Simulation summary

[PBEsol] titania-II, Co atom occupying a Ti lattice site, x_Co = 12.5%: net spin magnetic moment per cell = 1 Bohr magnetons, maximum site-projected spin moment = 0.656 Bohr magnetons